interface-adjacent H interstitial in the Si$_{3}$N$_{4}$/GaN(1-100) heterostructure, 0.0 Å into GaN from interface 2, charge +1 configuration bonded to 1 N, charge -1 configuration bonded to 1 Si by HSE06 (remark: one site in one model; shallow levels aren't counted; its depth differs with its charge) => charge state with the lowest formation energy at every Fermi level in the GaN gap 1 e